DFT results

formula  symmetry  case  functional  remark  result
bare WC(0001), ending in W  -  inhibitor layer of aniline (bound by aniline → C6H6N* + ½ H2), 0.88 nm² supercell, coverage of 1.1 molecules/nm²  r2SCAN+rVV10  another form of the layer is likelier  covered area fraction (van der Waals spheres) 0.44; diameter of the widest gap between adsorbed molecules 4.6 Å; average adsorbate height above the surface (to the top atom of each molecule) 2.9 Å
Si(110) with a monolayer of H (one on each outermost Si atom)  -  etch step (*Si)(*SiH)2SiH + HF(g) + H2O(g) → (*SiH)2SiHF + *SiH + H2O(g) (HF breaking the Si-Si back bond, with H2O as the proton's relay), supercell cross-section 1.25 nm²  HSE06-D3(BJ)//r2SCAN+rVV10  its k-points omit Γ, so the gap may be too wide  computed pre-reaction bandgap of the thin slab with surface states 2.51 eV; pre-reaction highest occupied energy level of the slab with respect to vacuum -5.54 eV; energy of the lowest unoccupied state of the initial slab, referenced to vacuum -3.03 eV; computed electronic gap of the thin product slab (surface states included, no gas-phase products present) 2.54 eV; vacuum-referenced energy of the slab's highest occupied state after reaction and desorption of any volatile product -5.68 eV; vacuum-aligned lowest unoccupied level of the product slab, free of gaseous products -3.14 eV
amorphous InGaZnO4 quenched at 3 K/ps  -  O atom (bonded to 2 In and 1 Ga at 1.90 to 2.13 Å), defect-free, melt-quenched sample 4  r²SCAN  such values missed their lab check; a learned potential made the glass  NQCC C_Q for ¹⁷O 5.68 MHz; EFG asymmetry parameter η 0.42
monoclinic HfO2  P21/c  Ni on Hf's site, charge -2, spin 1, about C1 symmetry, nucleus: O with 3 Hf at 2.10 to 2.18 Å and 1 Ni at 2.29 Å, 2.29 Å from the atom with the most spin  DD-PBE0 on HSE06 geometries  -  ¹⁷O Fermi contact term -11.4 MHz; anisotropic ¹⁷O hyperfine coupling constant b (A∥ = a + 2b) -2.58 MHz; ¹⁷O NQCC -0.76 MHz; N↑ − N↓ in the atom's Voronoi cell 0.022 electrons
α-cristobalite SiO2(101) with a single-silanol density of 4.9 × 10^14 cm⁻²  -  etch step (*CH2)2(*O)SiF + H(g) → (*CH2)(*O)SiF• + *CH3 (H• breaking the Si-C back bond, from the C side; CH2 in place of two of the site's O neighbours), 1.63 nm^2 surface supercell  RPBE//r2SCAN+rVV10  not checked against measurements; the product probably lies well above its usual form  ΔE_rxn (separated reactants → product) 0.01 eV
amorphous In-Ga-O with In:Ga = 1:5  -  O vacancy (charge +1; the missing O was bonded to 4 Ga; nearest metals Ga at 1.9 Å, Ga at 2.1 Å, Ga at 2.4 Å, Ga at 2.4 Å and Ga at 3.2 Å)  r²SCAN  not checked against measurements; a learned potential made the glass; this form is never the stable one in HSE06  standard deviation of the full EPR spectrum due to In, Ga and H hyperfine splittings 104.1 mT; standard deviation of the complete electron paramagnetic resonance line shape from hyperfine coupling to all indium, gallium and hydrogen nuclei but the single largest contributor 29.0 mT; spin participation ratio (as a fraction of a cell of about 180 atoms) 0.028
ScCd7  Cmcm  r2SCAN structure, axes a < c < b  GGA-PBEsol  -  areal ballistic conductance for transport normal to the (111) plane 0.442 ×10¹⁵ S/m²
cubic Ta (elemental tantalum)  Im-3m, no. 229  pure shear stress on the (123) plane in the [11-1] direction  GGA-PBEsol  -  τ_true(γ = 21%) 9.69 GPa; τ_true(γ = 23.6%) 10.1 GPa; τ_true(γ = 24.5%) 10.1 GPa; τ_true(γ = 25.4%) 9.93 GPa; τ_true(γ = 26.2%) 9.45 GPa
amorphous Ga-Zn-O with Ga:Zn = 1:1  -  Zn atom (bonded to 4 O; 2.74 Å from the defect) at an O vacancy (charge 0; the missing O was bonded to 1 Ga and 3 Zn; nearest metals Ga at 1.6 Å, Zn at 1.8 Å, Zn at 2.5 Å, Zn at 2.7 Å and Ga at 3.6 Å)  r²SCAN  such values missed their lab check; a learned potential made the glass  ⁶⁷Zn NQCC (C_Q) 25.2 MHz; EFG asymmetry parameter η 0.74
2H-WSe2  P63/mmc  interstitial H next to interstitial H, 2H polytype, at the measured lattice, charge 0, Ci but nearly C2h symmetry, local vibrational mode: the 2nd highest of 5, mainly a rattling of the whole H2 molecule  RPBE  -  harmonic vibrational wavenumber 699 cm⁻¹
an isolated pair of neutral Te and Ba atoms  -  lowest electronic state found, relative to the separate atoms  scalar-relativistic ωB97M-V  not checked against measurements  potential energy of interaction with the atoms 0.8 Å apart 800.8 eV; potential energy of interaction with the atoms 0.9 Å apart 516.0 eV; potential energy of interaction with the atoms 1 Å apart 338.4 eV; potential energy of interaction with the atoms 1.1 Å apart 228.7 eV; potential energy of interaction with the atoms 1.2 Å apart 158.8 eV; potential energy of interaction with the atoms 1.3 Å apart 112.1 eV
Cu(100), with half a layer of Cl in fourfold hollows (c(2×2))  -  H2 adsorbed, 1.01 nm² cell  r2SCAN+rVV10  -  Δμ per cell on adsorption (positive for positive end outward) 0.00 e Å; adsorption-induced work function change 0.00 eV; zero-point energy correction to the adsorption energy 0.03 eV; adsorption entropy ΔS_ads at 250 °C and 1 bar, harmonic approximation -49 J/(mol K)
bare Mo(110)  -  reaction MoO2Cl2 → MoO2Cl* + Cl* at a full inhibitor layer of 1-hexyne (bound by BuCCH → C6H9* + ½ H2; 5.9 per nm²), less one molecule per cell,, 1.54 nm² cell  r2SCAN+rVV10  not checked against measurements; from a constrained structure, not a true saddle; the top may be a constrained point on the way into the layer  ETS relative to the separated reactants -0.10 eV
amorphous Ga-Zn oxide (Ga:Zn = 1:5)  -  Zn atom (bonded to 4 O; 3.86 Å from the defect) at an O vacancy holding one H (charge +1; as H on metal; the missing O was bonded to 1 Ga and 2 Zn; nearest metals Ga at 1.9 Å, Zn at 2.0 Å, Zn at 2.6 Å, Zn at 2.8 Å and Zn at 2.9 Å)  r²SCAN  such values missed their lab check; a learned potential made the glass; includes a lasting rearrangement of the glass  ⁶⁷Zn NQCC (C_Q) -20.5 MHz; EFG asymmetry parameter η 0.31
bare wurtzite ZnO(10-10)  -  ordered monolayer of the phosphonic acid C12H27O3P (R-PO(OH)2 → RPO3H* + H*, R = dodecyl, H* on a surface anion), 2-molecule cell, 3.98 molecules/nm²  optB88-vdW on rev-vdW-DF2 geometries  this kind of calculation missed its lab check; such changes were mostly too negative; a proton has passed between the heads, so the equation gives their average form  change in work function after coating, taken as the vacuum-level step with band bending neglected -0.10 eV
Ru  P63/mmc  N-N pair (interstitial N), 96-site supercell, 4.31 Å apart, sharing no host neighbours, each N beside 6 Ru  r²SCAN  not checked against measurements; may not be converged with the k-mesh  binding energy (positive for attraction) 0.007 eV
wurtzite GaN  P63mc  Li on Ga's site, charge +1, spin 3/2, about Cs symmetry, nucleus: Ga with 4 N at 1.92 to 1.95 Å, 1.95 Å from the atom with the most spin, mean of 4 alike  DD-PBE0 on HSE06 geometries  a lower, rearranged state exists; the ground state is unsure; the isotropic part lacks core polarization  ⁶⁹Ga isotropic hyperfine coupling -34.2 MHz; b(⁶⁹Ga) (axial hf term, A∥ = a + 2b) 0.76 MHz
an isolated pair of neutral Si and W atoms  -  lowest electronic state found, the interaction energy over the bare nuclei's repulsion  scalar-relativistic r2SCAN  not checked against measurements; lacks spin-orbit coupling, which matters here  Coulomb screening factor for atoms 0.9 Å apart 0.0112; Coulomb screening factor for atoms 1 Å apart 0.00788; Coulomb screening factor for atoms 1.1 Å apart 0.00548; Coulomb screening factor for atoms 1.2 Å apart 0.00382; Coulomb screening factor for atoms 1.3 Å apart 0.00260; Coulomb screening factor for atoms 1.4 Å apart 0.00172
the product complex of the gas-phase reaction Hf(N(CH3)2)4 + SiH3NHSiH3 → Hf(N(SiH3)2)(N(CH3)2)3 + HN(CH3)2  -  singlet; second reactant: a molecular model of an imide bridge; surface modeled: silicon nitride  PW6B95-D3(BJ)//ωB97X-D3(BJ)  not checked against measurements  enthalpy at 298 K with respect to the infinitely separated reactants -107.0 kJ mol⁻¹
gas-phase dissociative ionization e⁻ + TaCl3(OtBu) → TaCl2(OtBu) + Cl⁺ + 2 e⁻  -  -  B2GP-PLYP-D3(BJ)//ωB97X-D3(BJ)  not checked against measurements  thermochemical reaction threshold ΔE(0 K) 17.22 eV
clean W(110)  -  bis(ethylbenzene)molybdenum adsorbed on a full inhibitor layer of pyridine (bound by pyridine → C5H4N* + ½ H2; 4.7 per nm²), less one molecule per cell,, simulation cell cross-section 1.48 nm²  optB88-vdW//r2SCAN+rVV10  not checked against measurements; a structure isn't fully relaxed  adsorption energy of the intact molecule, negative when bound -1.28 eV
Cu2As  P4/nmm  -  r2SCAN + Boltzmann transport  this method missed its lab check  electron mean free path λ along a at 295 K, from the ρλ product and the phonon-limited resistivity 7.59 nm; electron mean free path λ along c at 295 K, from the ρλ product and the phonon-limited resistivity 7.85 nm; current-weighted electron MFP along a at 295 K 8.02 nm; current-weighted electron mean free path along the c axis at 295 K 7.96 nm
gas-phase reaction Al(CH3CH(CH2)CH3)2(CH3O) → Al(CH3O) + CH3CH(CH3)CH2CH2CH(CH3)CH3  -  -  r2SCAN+rVV10//PBE0-D3(BJ)  not checked against measurements  enthalpy of reaction at 298 K 96.6 kJ mol⁻¹
F-covered AlN(10-10) at a coverage of 13.0 F atoms/nm², starting from the clean surface  -  0.93 nm^2 surface supercell  r2SCAN+rVV10  a rebuilt layer, which a real surface needn't reach; not fully relaxed  number of cleaved back bonds in the supercell 14